DFT (PBEsol) run on a single Na adatom on Pd(111) finished: distance to the nearest Pd atom (at the easiest hop's saddle) = 2.80 Å, height above the clean surface's outermost atom (at the easiest hop's saddle) = 2.40 Å, Bader charge (at the easiest hop's saddle) = 0.84 e, magnitude of its Hirshfeld spin moment (at the easiest hop's saddle) = 0.00 μB